Simulation summary

We ran PBEsol on HSE06 geometries on Lu on Hf's site next to S on O's site in monoclinic HfO2 [P21/c] (charge 0, spin 1/2, on the O site with 3 Hf at a mean 2.08 Å, about C1 symmetry, nucleus: O with 2 Hf at 2.02 to 2.08 Å and 1 Lu at 2.17 Å, 3.06 Å from the atom with the most spin) (remark: this charge is never the stable one) and found that its ¹⁷O isotropic hyperfine coupling constant is -4.98 MHz, its uniaxial hyperfine constant b of the oxygen-17 nucleus (A∥ = a + 2b) is -3.42 MHz, its ¹⁷O quadrupole coupling constant is -1.07 MHz and its net unpaired spin inside the atomic Voronoi polyhedron is 0.024 electrons.